{"formula": "gas-phase reaction BaEt2 → BaEt + Et", "xc": "PBE0-D3(BJ)", "reactant Ba-C distance to the leaving group [angstrom]": 2.595, "total Wiberg-Mayer bond order to the dissociating ligand": 0.43, "relaxed force constant of the breaking bond [N/m]": 96, "QTAIM charge of the leaving ligand in the reactant [e]": -0.69, "electronic dissociation energy to frozen fragments [kJ/mol]": 214}